Calculated properties

Within r2SCAN shifted to the HSE06 gap, ZnP₄O₁₁ in P2₁/c, #14 is found to have a n (E ∥ b, λ = 589 nm) of 1.56, a refractive index (589 nm, nearly ⊥ ab plane) of 1.58 and an index of refraction at 589 nm along a principal axis tilted 8° from a of 1.60.
Na₂Pb₂Ge₂O₇ in P-3, #147 was studied in DFT (r2SCAN), where its mean atomic volume equals 15.3 A^3/atom.
CuNiPtS₄ in Imma, #74 was studied in DFT (r2SCAN), where its μ_0M_s equals 0.10 T and its P(EF) equals 100 %.
Within DFT (r2SCAN), FrMn5Se8 in C2/m is found to have a total spin magnetization with SOC of 20.00 μB per formula unit.